the acid ionization [MoO(O2)2(H2O)2](aq) ⇌ H⁺(aq) + [MoO(O2)2(OH)(H2O)]⁻(aq) (ligand, in any protonation state: peroxide) was studied in ωB97M-V/SMD//B3LYP-D4 with 12 explicit outer waters (remark: this method missed its lab check; the method's mean absolute error on like measurements is 1.6 log units), where its pKa value at 25 °C equals 2.6 and its standard reaction free energy ΔG° at 25 °C equals 15.1 kJ/mol.

a free-standing wurtzite (P6_3mc) AlN(11-20) slab with 16 cation layers (bare) was studied in r²SCAN+rVV10 (remark: not checked against measurements; the k-mesh can miss a band edge), where its two-surface average ionization energy (IE) equals 6.11 eV, its E_ea averaged over the two sides equals 2.35 eV and its calculated bandgap energy (counting any surface states) equals 3.76 eV.

the second intermediate in the aqueous cleavage of the Si-As bond of SiH2(OH)-AsH2 (a cluster model of arsenic-doped silicon) by OH⁻ (3 further explicit waters, etchant at 1 mol/L, associative path; at this point: with the bond broken and a new group on the center) was studied in ωB97M-V/SMD//B3LYP-D4, where its intrinsic atomic orbital partial charge on the central silicon atom equals 1.37 e and its IAO charge on the leaving As equals -0.63 e.

Within ωB97M-V/SMD//B3LYP-D4, the reaction of liquid water with SiH2(GeH3)-H (a cluster model of SiGe) that breaks the Si-H bond (3 further explicit waters, in pure water, direct path with no adduct) (remark: this method missed its lab check) is found to have an in vacuo electronic energy contribution to the free energy of activation at 25 °C of 127.6 kJ/mol, a continuum solvation contribution to the Gibbs energy of activation at 25 °C of -37.0 kJ/mol, a ZPE contribution to ΔG‡ at 25 °C of -3.5 kJ/mol, a thermal enthalpy contribution to the Gibbs free energy of activation at 25 °C of -4.0 kJ/mol and a −TΔS contribution to ΔG‡ at 25 °C of 47.4 kJ/mol.

Within harmonic transition-state theory on optB88-vdW//rev-vdW-DF2, the reaction Hf(N(CH3)2)2(NH)* → Hf(N(CH3)2)2N* + H* on Hf/N-terminated HfN(100) (remark: the same calculation in rev-vdW-DF2 missed its lab check on barriers; the program warned about an electronic state) is found to have a 200 °C forward rate constant, log10(k/s⁻¹) of -0.2, a 300 °C forward rate constant, log10(k/s⁻¹) of 2.0, a 400 °C forward rate constant, log10(k/s⁻¹) of 3.6 and a lg(k_rev/s⁻¹) at 300 °C, site-normalised, unit coverages of -0.3.

Mn at the Σ17 (410)[001] symmetric tilt grain boundary in fcc Cu (1.26 solute atoms per nm²) was studied in GGA-PBEsol (remark: the same calculation in r2SCAN missed its lab check), where its energy change on moving the solute from its most stable bulk Cu site to the most stable segregation site (negative if bound) equals -0.40 eV.

Within ωB97M-V/C-PCM//B3LYP-D4, the aqueous oxidation of the Si-Si bond of SiH3-SiH3 (a cluster model of silicon) by H2O2 with H3O⁺ (3 further explicit waters, etchant at 1 mol/L, its parts already together, one-step oxidation) (remark: this method missed its lab check) is found to have a complexation free energy at 25 °C (reactant complex minus separated reactants) of 29.4 kJ/mol, a Gibbs energy of the transition state relative to the separated reactants (2 Si-O bonds form, Si-Si breaks, O-O breaks and 3 H transfers, 25 °C) of 127.5 kJ/mol and a Gibbs energy ΔG of the post-reactive complex relative to the reactants at infinite separation (25 °C) of -496.0 kJ/mol.

Within r²SCAN+rVV10, a surface Ni atom (bonded to 6 Al and 4 Ni, and to S of the adsorbate; level with the adsorbate-free surface's top heavy atom) beside intact adsorbed EtSH on clean NiAl(110) surface (coverage 1.08 per nm²) is found to have a minimum Ni–Al bond length of 2.50 Å, a longest Ni-Al bond distance of 2.54 Å, a shortest Ni-Ni bond distance of 2.90 Å, a largest bonded Ni–Ni distance of 2.95 Å and a Ni–S(ads) bond length of 2.23 Å.

Within HSE06 on r²SCAN geometries, an In atom (with a share of the trapped electrons; neighbours O at 2.10, 2.10, 2.20, 2.29 and 2.42 Å; nearest metal Ga at 3.16 Å; 2.12 Å from the defect) at an O vacancy (charge 0; the missing O was bonded to 1 In, 1 Ga and 1 Zn; nearest metals Ga at 1.8 Å, In at 2.1 Å, Zn at 2.4 Å, Ga at 2.8 Å and Ga at 3.2 Å) in amorphous InGaZnO4 (remark: such values missed their lab check, which had only other elements; a learned potential made the glass; it may ionize in a larger cell; the sign means little, as η is near 1) is found to have a ¹¹⁵In C_Q of -264 MHz and a η_Q of 0.90.

Within ωB97M-V/SMD//B3LYP-D4 with no outer waters and a literature proton hydration energy, the acid ionization [ZnCl2(H2O)2](aq) ⇌ H⁺(aq) + [ZnCl2(OH)(H2O)]⁻(aq) (remark: this method missed its lab check; the method's mean absolute error on like measurements is 4.1 log units) is found to have a pKa value at 25 °C of 7.2 and a standard reaction free energy ΔG° at 25 °C of 40.9 kJ/mol.

Within PBEsol ΔSCF on r²SCAN+rVV10 geometries, a surface O atom (bonded to Si, and to B of the adsorbate; 0.4 Å below the adsorbate-free surface's top heavy atom) beside the adsorbed product of the step O-H* + BCl3 → O-BCl2* + HCl on am-SiO2 with a surface OH concentration of 4.1 per nm² (coverage 0.69 per nm²) (remark: its lab check passed, but had no case like this; one small patch, and a learned potential made the glass; the surface is metastable, as it has a lower form; the product may have lower forms) is found to have a BE(O 1s) relative to E_vac of the surface prior to adsorption (single-line experimental calibration) of 538.87 eV and a ΔBE(O 1s) vs. the substrate peak of 0.71 eV.

the tetragonal MoSi2(110) surface (Mo/Si-terminated) containing one As-on-Si point defect at a depth of 4.5 Å was studied in r²SCAN+rVV10 on rescaled rev-vdW-DF2 geometries (remark: the same calculation in rev-vdW-DF2 missed its lab check on pure metals), where its As-on-Si defect formation energy E_f (chemical potentials: gas-phase AsH3 − 3/2 H2 for As, elemental solid for Si) equals 0.20 eV.

Mo(CO)6 adsorbed on a full inhibitor layer of 2,2,6,6-tetramethyl-3,5-heptanedione (enol) (bound by Hthd + NH2* → C11H19O2* + NH3; 1.7 per nm²), less one molecule per cell, on amorphous Si3N4 with 4.3 NH2 and 4.3 NH per 100 Å² of surface (1.16 nm² cell, gas at 10 Pa) was studied in transition-state theory on rev-vdW-DF2//r²SCAN+rVV10 (remark: not checked against measurements; one patch of a glass that a learned potential made; the reference layer relaxed to a lower form; the slab has a lower form; with estimated vibrations), where its log₁₀ of the equilibrium fractional surface coverage of the undissociated molecule at 250 °C, reactions excluded equals -8.4.

Within r²SCAN+rVV10, TiO2 in the rutile structure ((001) film strained 25% of the way to the lattice of IrO2, space group P42/mnm, the ideal rutile cell's axes a ≤ b) (remark: not checked against measurements) is found to have a unit cell parameter a of 4.556 Å, a lattice parameter b of 4.556 Å, a lattice constant c of 2.962 Å and a unit-cell volume per formula unit (V/Z) of 30.75 Å3.

Within PBEsol on r²SCAN geometries, Co_i in amorphous SiO2 (charge +3, Fermi level at mid-gap, mean over cells' lowest sites) (remark: not checked against measurements; a learned potential made the glass; charge or spin leaves the guest in some cells) is found to have an insertion energy relative to bulk Co of 8.84 eV and a solution energy (atomic Co reference) of 3.02 eV.

Tetrakis(dimethylamido)hafnium adsorbed on a full inhibitor layer of CF3COOH (bound by CF3COOH → C2OF3* + O* + ½ H2; 3.4 per nm²) on clean W(110) surface (1.48 nm² cell) was studied in transition-state theory on rev-vdW-DF2//r²SCAN+rVV10 (remark: not checked against measurements; the adsorbed precursor is ionized, so this holds only at about one per cell; with estimated vibrations), where its Arrhenius parameter E_a of molecular desorption at 250 °C equals 0.99 eV, its log10 of the molecular desorption rate constant in s⁻¹ at 150 °C equals 7.3, its log10 of the molecular desorption rate constant in s⁻¹ at 250 °C equals 9.6 and its log10 of the molecular desorption rate constant in s⁻¹ at 350 °C equals 11.1.